Computed values

r²SCAN gives grain-boundary diffusion of W in the Σ9 (221)[1-10] symmetric tilt boundary of bcc Mo (remark: this method missed its lab check) an Em of the substitutional W–Mo vacancy pair along [1-10] of 1.69 eV, an Em of the substitutional W–Mo vacancy pair along [11-4] of 2.25 eV, a diffusion barrier of the W interstitial or interstitialcy along [1-10] of 1.05 eV and a diffusion barrier of the W interstitial or interstitialcy along [11-4] of 2.63 eV.